LaMgZn2 (space group Amm2) by HSEsol → volume 23 Å³ per atom
H6KRhSr (space group F-43m) by DFT (LDA) (remark: doubtful: it includes the strain energy of another functional's geometry) → formation energy -0.6 eV per atom
AsB2In2Sb3 (space group P-4m2) by DFT (LDA) → density of states within about 0.2 eV of the Fermi level 0.114 states/eV per atom
Cr2In (space group I4/mmm) by PET-OMat-S (machine-learned potential) → volume 15 Å³ per atom
Ga4Se3Te3 (space group Cm) by r2SCAN+D3(BJ) → volume 27 Å³ per atom
CdCu2Se2SiTe2 (space group Fmm2) by DFT-HSE06 → computed band gap 1.2 eV
MoSi2W5 (space group P-4m2), on the lattice of V5MoSi2 by DFT-PBEsol → resistivity at 300 K 8 μΩ cm
GaN3Sc2 (space group Immm), +2.4% biaxial strain in the (001) plane by DFT-PBEsol → volume 11 Å³ per atom
LaNaSe4Sr2 (space group P2/m) by MS1 → volume 30 Å³ per atom
GaIn5P4Sb2 (space group P3m1) by DFT-PBEsol → formation energy -0.1 eV per atom
MgSeTe3Zn3 (space group Amm2) by optB88-vdW → volume 29 Å³ per atom
F6GeMg (space group Fm-3m) by SOGGA → computed band gap 5.6 eV
CdGe2MgP4 (space group I-4) by DFT-r2SCAN (remark: without LO-TO splitting) → highest zone-center phonon frequency 384 cm⁻¹
AsGe2LaPt (space group I4mm) by DFT-HSE06 → formation energy -0.8 eV per atom
Cd3Mg2SeTe4 (space group R3m) by DFT-HSE06 → lowest optical phonon at the zone centre (negative if imaginary) 23.16 cm⁻¹
Hf5TiMo2Ga4 (space group Cm) by DFT-r2SCAN → formation energy -0.4 eV per atom